DFT results

Q: What does PBEsol+DMFT give for VSi (Pnma)?
A: The largest lasting magnetic moment of any d shell in the paramagnetic regime is 0.367 Bohr magnetons, the largest instantaneous d-electron local moment is 1.902 Bohr magnetons and the quasi-particle mass in units of the bare band mass is 1.385.

Task: estimate the PBEsol+DMFT result for AlNiCo2 (P4/mmm) (P = 6 GPa).
Answer: largest lasting magnetic moment of any d shell in the paramagnetic regime 0.757 Bohr magnetons, largest instantaneous d-electron local moment 1.553 Bohr magnetons and quasi-particle mass in units of the bare band mass 2.131